Computed values

a mean-field microkinetic model on r2SCAN+rVV10//rev-vdW-DF2 (worse than guessing on published processes) gives thermal ALD of NiSi on Ni/Si-terminated NiSi(010) (axes b < a < c) from NiCp2, then SiH2I2 (doses: 10 Pa for 2 s then 100 Pa for 10 s, with 5 s purges) (remark: this model missed its lab check; growth from the precursor alone may be false; the model has no sink for the precursor's carbon, so any that stays limits growth; some by-products' volatility is assumed; no growth of NiSi, with solid SiC favoured; that may be false, as this functional puts deposition too far uphill) a net Ni growth per cycle (300 °C) of 0.00 atoms/nm², a net Si growth per cycle (300 °C) of 0.00 atoms/nm², a net Ni growth per cycle (400 °C) of 0.00 atoms/nm² and a net Si growth per cycle (400 °C) of 0.0067 atoms/nm².
a mean-field microkinetic model on optB88-vdW//rev-vdW-DF2 (worse than guessing on published processes) gives two-step (AB) thermal ALD of Ni on single-crystal Ni(111), A = Ni(CH2CHCH2)2, B = NH3 (doses: 10 Pa for 2 s then 100 Pa for 10 s, with 5 s purges) (remark: this model missed its lab check; the model has no sink for the precursor's carbon, so any that stays limits growth; saturation is unsure, as dense layers rebuild the surface; no growth of Ni, with solid C favoured; that may be false, as this functional puts deposition too far uphill) a net Ni growth per cycle (100 °C) of 0.0083 atoms/nm².
a mean-field microkinetic model on rev-vdW-DF2 (worse than guessing on published processes) predicts that NiSi2 deposition on Si-terminated NiSi2(111) by thermal ALD with alternating exposures to first (η⁵-C5H5)Ni(η³-C3H5) and then SiH3CH3 (doses: 10 Pa for 2 s then 100 Pa for 10 s, with 5 s purges) (remark: this model missed its lab check; growth from the precursor alone may be false; the model has no sink for the precursor's carbon, so any that stays limits growth; saturation is unsure, as dense layers rebuild the surface; no growth of NiSi2, with solid C favoured; that may be false, as this functional puts deposition too far uphill) has a net Ni growth per cycle (200 °C) of 0.026 atoms/nm² and a net Si growth per cycle (200 °C) of 0.018 atoms/nm².